According to r2SCAN+rVV10, CuNi (space group C2/m) has a calculated bandgap energy of 0.00 eV.
At the PBE level, the EuGdO2(11-20) surface (space group R3m) (t_film = 3.8 Å) shows a calculated bandgap energy of 0.00 eV.
According to HSE06@PBE, the ordered ZnSe0.5Te0.5(11-20) surface (space group R3m) (t_film = 6.3 Å) has a calculated bandgap energy of 2.54 eV. In the lab, bulk ZnSe0.5Te0.5 (alloy, F-43m) shows a band gap of 2.3 eV.
According to HSE06@PBE, a (110)-oriented film of HgTe (approximately 7 Å thick) has a calculated bandgap energy of 1.30 eV.